Computed values

We ran r2SCAN on rhombohedral ordered In₀.₅Ga₀.₅N (space group R3m) (biaxially strained by +1% in the (0001) plane) and found that its out-of-plane strain ε_⊥ for the (0001) orientation is -0.533 %.